Calculations on the reaction Cu(hfac)(vtms)(g) + 1/2 chd(g) → Cu(s) + Hhfac(g) + vtms(g) + 1/2 C6H6(g) (Hhfac: hexafluoroacetylacetone (enol), chd: 1,3-cyclohexadiene, hfac: hexafluoroacetylacetonate, vtms: vinyltrimethylsilane, SiC5H12) with ωB97M(2) with measured sublimation enthalpies (remark: the same calculation in ωB97M-V missed its lab check) yield a reaction enthalpy at 298 K of 0.26 eV.
With ωB97M(2) with measured sublimation enthalpies, we obtain for the reaction Co(iPr-amd)2(g) + 9/5 SiH(CH3)3(g) → Co(s) + 9/5 Si(CH3)3(N(C(CH3)(NCH(CH3)2))(CH(CH3)2))(g) + 2/5 HCN(g) + 6/5 CH4(g) (iPr-amd: N,N'-diisopropylacetamidinate) (remark: the same calculation in ωB97M-V missed its lab check) a reaction enthalpy at 298 K of -1.55 eV.
With ωB97M-V with measured sublimation enthalpies, we obtain for Ru deposition via RuF5(g) + 5/6 Al(CH3)3(g) → Ru(s) + 5/6 AlF3(g) + 5/2 CH3F(g) (remark: this method missed its lab check) a reaction enthalpy at 298 K of -7.63 eV.
With CCSD(T) with measured sublimation enthalpies and rev-vdW-DF2's formation energy of the solid, we obtain for the reaction TiCpCl3(g) + SiCl4(g) + 4 H2(g) → TiSi(s) + CpH(g) + 7 HCl(g) a reaction enthalpy at 298 K of 5.89 eV.
Calculations on the reaction Ni(acac)2(g) + 6 (CH3)2NNH2(g) → Ni(s) + 3 C2H2(g) + 12 HCN(g) + 4 CO(g) + 22 H2(g) (acac: acetylacetonate) with ωB97M-V with measured sublimation enthalpies (remark: this method missed its lab check) yield a reaction enthalpy at 298 K of 23.77 eV.
Calculations on the reaction MoH2Cp2(g) + 2/3 H2(g) → Mo(s) + 10/3 CH3CCH(g) with CCSD(T) with measured sublimation enthalpies yield a reaction enthalpy at 298 K of 3.59 eV.
With ωB97M(2) with measured sublimation enthalpies and rev-vdW-DF2's formation energy of the solid, we obtain for the reaction ScCp3(g) + 9/2 SiH2I2(g) → ScSi(s) + 7/2 SiI2(g) + 15/2 C2H2(g) + 9/2 H2(g) + 2 I(g) (remark: the same calculation in ωB97M-V missed its lab check) a reaction enthalpy at 298 K of 24.27 eV.
With ωB97M-V with measured sublimation enthalpies and rev-vdW-DF2's formation energy of the solid, we obtain for the reaction Ni(iPr-dad)2(g) + SiH3Cl(g) → NiSi(s) + 2 iPr-dad(g) + H2(g) + HCl(g) (iPr-dad: 1,4-diisopropyl-1,4-diazabutadiene) (remark: this method missed its lab check) a reaction enthalpy at 298 K of -0.28 eV.
Calculations on CoSi2(s) formation via Co(CO)4(g) + 2 SiH3CH3(g) → CoSi2(s) + 4 CO(g) + 2 H2(g) + 2 CH4(g) with ωB97M-V with measured sublimation enthalpies and rev-vdW-DF2's formation energy of the solid (remark: this method missed its lab check) yield a reaction enthalpy at 298 K of -2.04 eV.
With CCSD(T) with measured sublimation enthalpies, we obtain for the reaction Ir(CH2CHCHCH2)Cp(g) → Ir(s) + 9/2 C2H2(g) + H2(g) a reaction enthalpy at 298 K of 8.12 eV.
Calculations on the reaction Mo(C6H6)2(g) + 3 SiH2Cl2(g) → MoSi2(s) + 2 C6H6(g) + SiCl2(g) + H2(g) + 4 HCl(g) with ωB97M(2) with measured sublimation enthalpies and rev-vdW-DF2's formation energy of the solid (remark: the same calculation in ωB97M-V missed its lab check) yield a reaction enthalpy at 298 K of 1.59 eV.
With CCSD(T) with measured sublimation enthalpies, we obtain for the reaction Rh(acac)(CO)2(g) + 3 HCOOH(g) → Rh(s) + 10 CO(g) + 13/2 H2(g) (acac: acetylacetonate) a reaction enthalpy at 298 K of 6.76 eV.
With ωB97M-V with measured sublimation enthalpies and rev-vdW-DF2's formation energy of the solid, we obtain for the reaction Ni(CH2CHCH2)Cp(g) + 5 AlH3(N(CH3)3)(g) → NiAl3(s) + AlH2Cp(g) + AlH2(CH2CHCH2)(g) + 5 N(CH3)3(g) + 11/2 H2(g) (remark: this method missed its lab check) a reaction enthalpy at 298 K of -0.78 eV.
With ωB97M(2) with measured sublimation enthalpies, we obtain for the reaction Pt(acac)2(g) + 19 O3(g) → Pt(s) + 6 CO2(g) + 4 CO(g) + 19 O2(g) + 7 H2O(g) (acac: acetylacetonate) (remark: the same calculation in ωB97M-V missed its lab check) a reaction enthalpy at 298 K of -74.52 eV.
With ωB97M-V with measured sublimation enthalpies, we obtain for the net reaction WCl6(gas) + 3 HCHO(gas) → W(solid) + 3 CO(gas) + 6 HCl(gas) (remark: this method missed its lab check) a reaction enthalpy at 298 K of -0.44 eV.
Calculations on the reaction 2 Ni(PF3)4(g) + 9/4 [AlH(CH3)2]2(g) → Ni2Al3(s) + 3/2 Al(CH3)3(g) + 8 PF3(g) + 9/2 CH4(g) with CCSD(T) with measured sublimation enthalpies and rev-vdW-DF2's formation energy of the solid yield a reaction enthalpy at 298 K of -0.60 eV.
Calculations on the reaction Ni(dmap)2(g) + 3 Al(CH3)3(g) → NiAl(s) + 2 Al(dmap)(CH3)2(g) + 5 CH3(g) (dmap: 1-dimethylamino-2-propoxide) with CCSD(T) with measured sublimation enthalpies and rev-vdW-DF2's formation energy of the solid yield a reaction enthalpy at 298 K of 3.33 eV.
With ωB97M(2) with measured sublimation enthalpies and rev-vdW-DF2's formation energy of the solid, we obtain for the reaction 3/2 Al(C2H5)3(g) + IrCl(CO)3(g) → IrAl(s) + 1/2 Al(C2H5)Cl2(g) + 2 C2H4(g) + 2 C2H6(g) + 3 CO(g) (remark: the same calculation in ωB97M-V missed its lab check) a reaction enthalpy at 298 K of -0.85 eV.